Computed values

r2SCAN+U+rVV10 run on rhombohedral cesium mercury cobalt bromide CsHgCo2Br8 (R-3, rhombohedral) finished: Co quadrupolar coupling constant C_Q (absolute value) = 8.73 MHz, Co NQR frequency ν_NQR (highest line) = 1.85 MHz
r2SCAN+U run on tetragonal magnesium titanium oxide MgTi2O4 (I41/a, tetragonal) finished: Ti quadrupolar coupling constant C_Q (absolute value) = 22.6 MHz, Ti NQR frequency ν_NQR (highest line) = 4.85 MHz, electric field gradient V_zz at O = 1.10 ×10²¹ V/m², η of the EFG at O = 0.73, O quadrupolar coupling constant C_Q (absolute value) = 0.682 MHz, O NQR frequency ν_NQR (highest line) = 0.189 MHz
r2SCAN run on tetragonal Ca-Sc-In compound CaSc2In3 (P4/mmm, tetragonal) finished: Sc quadrupolar coupling constant C_Q (absolute value) = 4.73 MHz, Sc NQR frequency ν_NQR (highest line) = 1.01 MHz
r2SCAN+U run on orthorhombic zinc manganese oxide ZnMn2O4 (Fddd, orthorhombic) finished: Mn quadrupolar coupling constant C_Q (absolute value) = 13.7 MHz, Mn NQR frequency ν_NQR (highest line) = 4.02 MHz, electric field gradient V_zz at O = -3.62 ×10²¹ V/m², η of the EFG at O = 0.57, O quadrupolar coupling constant C_Q (absolute value) = 2.24 MHz, O NQR frequency ν_NQR (highest line) = 0.637 MHz